First-principles data

At the PBEsol level, migration of the Ni interstitial in cubic GaAs (path: the lowest for long-range travel, charge 0) shows an activation barrier for hopping of 0.37 eV.
According to r2SCAN, migration of the K interstitial in rhombohedral perovskite LaAlO₃ (path: the lowest for long-range travel, charge +1) (remark: not checked against measurements) has an activation barrier for hopping of 1.45 eV.